Computed values

formula  system  functional  remark  oxygen K-edge photoabsorption onset (defined by σ reaching 0.25 Mb) [eV]  centroid energy of the O K-edge absorption spectrum between 528 and 548 eV [eV]  E<sub>peak</sub> (O K-edge XAS, peak 1 of 2) [eV]  O K-edge photoabsorption peak location (no. 2 of 2) [eV]
InGaZnO<sub>4</sub> in the amorphous phase  O atom (neighbours Zn at 1.94 Å (which has 4 O), Zn at 1.95 Å (4 O), Zn at 2.06 Å (5 O), In at 2.51 Å (6 O); 3.32 Å from the defect) at an O vacancy (charge 0; the missing O was bonded to 2 In and 2 Zn; nearest metals In at 1.7 Å, Zn at 1.8 Å, In at 2.4 Å, Ga at 3.0 Å and Zn at 3.5 Å), broadening = 1 eV, energy calibrated to expt. ZnO peak  r²SCAN with a full core hole  such values missed their lab check; a learned potential made the glass; includes a lasting rearrangement of the glass  531.47  538.16  532.9  536.6